{"formula": "amorphous Si3N4 with 4.3 NH2 and 4.3 NH per nm²", "case": "reaction N-H* + HfCp(NMe2)3 → N-Hf(C5H5)(NMe2)2* + HNMe2 (HfCp(NMe2)3 = (cyclopentadienyl)tris(dimethylamido)hafnium) at a full inhibitor layer of acetic acid (bound by AcOH + NH2* → C2H3O2* + NH3; 4.3 per nm²), less one molecule per cell,, 1.16 nm² cell, gas at 10 Pa", "xc": "transition-state theory on r2SCAN+rVV10", "remark": "not checked against measurements; its edge-sharing tetrahedra may be unusually reactive; one patch of a glass that a learned potential made; the slab has a lower form; with estimated vibrations", "log10 of the site-normalised net rate (s⁻¹) at 150 °C, parallel reactions not considered": -11.2, "log10 of the site-normalised net rate (s⁻¹) at 250 °C, parallel reactions not considered": -10.0, "log10 of the site-normalised net rate (s⁻¹) at 350 °C, parallel reactions not considered": -9.2}
{"formula": "amorphous SiO2 with 4.1 OH per 100 Å² of surface", "case": "reaction [C2H3O2]* + WF6 → F* + [C2H3O2]WF5 at a full inhibitor layer of acetic acid (bound by AcOH + OH* → C2H3O2* + H2O; 3.4 per nm²), cell footprint 1.45 nm², gas pressure set to 10 Pa", "xc": "transition-state theory on ωB97M-V//r2SCAN+rVV10", "remark": "not checked against measurements; an unconfirmed saddle; one patch of a glass that a learned potential made; the slab has a lower form; with estimated vibrations", "log10 of the site-normalised net rate (s⁻¹) at 250 °C, parallel reactions not considered": -9.9, "log10 of the site-normalised net rate (s⁻¹) at 400 °C, parallel reactions not considered": -7.9, "log10 of the site-normalised net rate (s⁻¹) at 550 °C, parallel reactions not considered": -6.6}
{"formula": "bare tungsten(110)", "case": "reaction HfI4 → HfI3* + I* at a full inhibitor layer of ethanol (bound by EtOH → C2H5O* + ½ H2; 6.7 per nm²), less one molecule per cell,, cell footprint 1.48 nm², gas pressure set to 10 Pa", "xc": "transition-state theory on rev-vdW-DF2//r2SCAN+rVV10", "remark": "not checked against measurements; a lower path may exist; from a constrained structure, not a true saddle; the inhibitors move aside, over an unknown barrier; the product can fall back, so it assumes a further step that takes 1 s; the reference layer relaxed to a lower form; the top may be a constrained point on the way into the layer; with estimated vibrations", "log10 of the site-normalised net rate (s⁻¹) at 150 °C, parallel reactions not considered": -14.5, "log10 of the site-normalised net rate (s⁻¹) at 250 °C, parallel reactions not considered": -14.5, "log10 of the site-normalised net rate (s⁻¹) at 350 °C, parallel reactions not considered": -14.4}